| Formula | Space group | System | Theory | Remark | Result |
|---|---|---|---|---|---|
| pristine (001) facet of m-HfO2 | - | surface Hf atom (bonded to 6 O, and to O of the adsorbate; 1.2 Å below the adsorbate-free surface's top heavy atom) beside intact adsorbed CoCp(CO)2, 0.95 nm⁻² coverage | r²SCAN on r²SCAN+rVV10 geometries | the surface is metastable, as it has a lower form; a bond of the surface opens; less sure, as electrons probably drifted into a level that the hole pulls down | q_Bader(Hf) with the core hole (hole charge included) 2.71 e |
| aqueous-phase reaction of H2O2 with the titanium silicate model cluster Ti(OSiH3)2(OH)–OSiH3 that breaks the Ti–O bond but preserves the O–O bond | - | 3 additional explicit water molecules, 1 M etchant, pathway in which the metal first binds the incoming group | r²SCAN-D4/SMD//B3LYP-D4 | this method missed its lab check; includes the metal's uptake of water; the metal may hold too few waters; forms with a further bridge, which can be much lower, were left out | reactant-complex free energy at 25 °C, referenced to the free reactants 9.0 kJ mol⁻¹; Gibbs free energy of the first transition state (Ti-O bond formation) relative to the separated reactants at 25 °C 21.5 kJ mol⁻¹; ΔG of the first intermediate (bond unbroken, new non-aqua ligand on the metal) vs. separated reactants at 25 °C 16.8 kJ mol⁻¹; Gibbs energy ΔG at 25 °C of transition state 2 (3 hydrogen transfers) referenced to infinitely separated reactants 19.5 kJ mol⁻¹; relative free energy of the bond-intact second intermediate bearing a new non-aqua ligand on the metal (25 °C, sum of isolated reactants set to zero) -12.8 kJ mol⁻¹; G(TS3, 2 H transfers) − ΣG(isolated reactants) at 25 °C -7.3 kJ mol⁻¹ |
| (110)-oriented silicon with hydrogen surface termination outside the reaction site | - | band of the Ge-H stretch of GeH3 bonded to Si (4 modes per cell) at the reacting site after the step Ge2H6(g) → GeH3* + GeH3* (at two top atoms that face each other across a trough (bare Si and bare Si)), lateral cell size 1.3 nm² | rev-vdW-DF2 | the product may have lower forms | intensity-weighted harmonic frequency ΣI_iω_i/ΣI_i 2051 cm-1 |
| cubic yttrium sesquioxide | Ia-3, no. 206 | defect pair of Ge substituting for Y and Ge substituting for Y, charge -2, on the Y site with 6 O at 2.25 to 2.33 Å and the Y site with 6 O at 2.28 Å, atom: Ge with 3 O at 1.91 to 2.03 Å, part of the defect | HSE06 ΔSCF on r²SCAN geometries | such values missed their lab check | ΔEB(Ge 2p) relative to Ge_Y (q = +1) -2.20 eV |
| CaF2(111) facet | - | ligand transfer F* + HBr → Br* + HF, which hands Br to a top Ca atom (originally bonded to 7 F), lateral cell area of 1.52 nm² | ωB97M-V//r²SCAN+rVV10 | r2SCAN+rVV10 missed its lab check on barriers; a barrierless path may exist; a higher saddle may lie on the way; the saddle covers only a later part of the step | activation energy from the initial state 0.05 eV; transition-state energy vs. reactants at infinite separation -0.23 eV |
| non-crystalline In–Ga–Zn oxide with [In]:[Ga]:[Zn] = 1:3:2 | - | Zn atom (bonded to 4 O; 3.31 Å from the defect) at an O vacancy (charge 0; the missing O was bonded to 1 In and 2 Ga; nearest metals Ga at 1.8 Å, In at 1.8 Å, Ga at 2.8 Å, Ga at 3.3 Å and Zn at 3.3 Å) | r2SCAN meta-GGA | not checked against measurements; a learned potential made the glass; with the core hole its sign may differ | Zn 1s binding energy shift in the initial-state approximation, relative to the Zn mean in the pristine film 0.06 eV; change in the atom's initial-state Zn 1s binding energy on introducing the defect -0.10 eV |
| reaction Al(CH3CH(CH2)CH3)(MeCp)* → Al(MeCp)* + CH3CH(CH2)CH3* on Al-terminated D023-ZrAl3(110) | - | - | harmonic transition-state theory on rev-vdW-DF2 | this method missed its lab check on barriers; the saddle has no imaginary mode on a rigid slab | log10 kf(200 °C) in s⁻¹ 10.6; log10 kf(300 °C) in s⁻¹ 10.8; log10 kf(400 °C) in s⁻¹ 11.0; log10 of the reverse rate constant in s⁻¹ at 300 °C, per site at unit coverages 8.9 |
| Zn(OH)(H2O)2-OGa(OH)2(H2O) cluster (model of an In-, Ga-, Zn- or Sn-based oxide such as IGZO or ITO) undergoing Zn-O bond cleavage by oxalic acid in aqueous solution | - | 3 additional explicit water molecules, 1 M etchant, pathway in which the metal first binds the incoming group | PBE0-D3(BJ)/SMD//B3LYP-D4 | this method missed its lab check; includes the metal's uptake of water; the metal may hold too few waters; forms with a further bridge, which can be much lower, were left out | reactant-complex free energy at 25 °C, referenced to the free reactants -62.0 kJ mol⁻¹; free energy of the second transition state (formation of the Zn–O bond) relative to the isolated reactants at 25 °C -50.2 kJ mol⁻¹; relative free energy of the bond-intact second intermediate bearing a new non-aqua ligand on the metal (25 °C, sum of isolated reactants set to zero) -71.0 kJ mol⁻¹; Gibbs energy ΔG of the Zn–O bond-breaking transition state TS3 at 25 °C referenced to infinitely separated reactants -45.7 kJ mol⁻¹ |
| BN | F-43m | K on B's site | r2SCAN meta-GGA | the spin is unsure | N_unpaired (q = +2) 2; N_unpaired (q = +1) 3; N_unpaired (q = -1) 1; N_unpaired (q = -2) 0.0; μ_K in the PAW sphere at defect charge state q = +2 0.23 μ_B; μ_K in the PAW sphere at defect charge state q = +1 0.43 μ_B |
| monoclinic zirconium(IV) oxide | - | defect pair of C substituting for O and Y substituting for Zr, defect charge -1, O site with CN = 4, C1 point symmetry | RPBE at r²SCAN's lattice | - | C–O bond length at the defect 1.561 Å |
| TiSi2 (titanium disilicide) | Fddd, no. 70 | Be substituting for Si | optB86b-vdW on r²SCAN geometries | not checked against measurements | dissolution energy of Be with elemental bulk Be and Si as reference states 1.11 eV |
| a C vacancy near the interface of SiO2 on the polar faces of 4H-SiC (model 3) | - | 5.8 Å into the 4H-SiC from interface 2, the C face, (000-1), of 4H-SiC against SiO2, at a site bonded to 4 Si | HISS | one site in one model; a metastable level in HSE06; the same calculation in HSE06 missed its lab check | (0/-1) charge transition level above the VBM of 4H-SiC 3.25 eV; (-1/-2) charge transition level above the VBM of 4H-SiC 3.18 eV |